DFT results

According to r2SCAN meta-GGA, a random substitutional Ir0.5Rh0.5 alloy with the fcc structure has an average net Bader charge of Rh of 0.07 e and an average net Bader charge of Ir of -0.07 e.